{"formula": "MoF* → Mo* + F* on Mo(110)", "xc": "harmonic transition-state theory on RPBE//rev-vdW-DF2", "log10(k1/s⁻¹), forward step, T = 200 °C": 5.0, "log10(k1/s⁻¹), forward step, T = 300 °C": 6.3, "log10(k1/s⁻¹), forward step, T = 400 °C": 7.3, "log10 of the reverse rate constant in s⁻¹ at 300 °C, per site at unit coverages": 10.3}
{"formula": "reaction Ru(C2H5)Cp(CO)2* + O* → Ru(C2H4)Cp(CO)2* + OH* on Ru(0001) precovered with 7.5 O per nm²", "case": "surface cell area 1.59 nm²", "xc": "harmonic transition-state theory on r2SCAN+rVV10//rev-vdW-DF2", "remark": "the same calculation in rev-vdW-DF2 missed its lab check on clean surfaces' barriers; an adsorbed state may be short-lived; may be too fast, as any rise to the separated fragments isn't counted", "log10 of the forward rate constant in site⁻¹ s⁻¹ at 200 °C and unit coverages": -2.7, "log10 of the forward rate constant in site⁻¹ s⁻¹ at 300 °C and unit coverages": 0.1, "log10 of the forward rate constant in site⁻¹ s⁻¹ at 400 °C and unit coverages": 2.1}
{"formula": "conversion of adsorbed CH2CHC and adsorbed oxygen into adsorbed CHCHC and adsorbed OH on Rh(111)", "xc": "harmonic transition-state theory on optB88-vdW//rev-vdW-DF2", "remark": "the same calculation in rev-vdW-DF2 missed its lab check on barriers", "log10 of the forward rate constant in site⁻¹ s⁻¹ at 200 °C and unit coverages": -0.4, "log10 of the forward rate constant in site⁻¹ s⁻¹ at 300 °C and unit coverages": 2.0, "log10 of the forward rate constant in site⁻¹ s⁻¹ at 400 °C and unit coverages": 3.6, "log10 of the reverse rate constant in s⁻¹ at 300 °C, per site at unit coverages": 4.7}
{"formula": "reaction Ir(EtCp)(chd)* → Ir(chd)* + (EtCp)* on Ir(111) precovered with 1.2 (EtCp) per nm²", "case": "1.61 nm² cell, chd: 1,3-cyclohexadiene", "xc": "harmonic transition-state theory on RPBE//rev-vdW-DF2", "remark": "DFT didn't follow the whole path; the saddle is mainly another motion than the bond's breaking; may be too fast, as any rise to the separated fragments isn't counted; the reactant is unbound in this method, so this means little", "log10(k1/s⁻¹), forward step, T = 200 °C": -3.1, "log10(k1/s⁻¹), forward step, T = 300 °C": -0.5, "log10(k1/s⁻¹), forward step, T = 400 °C": 1.3}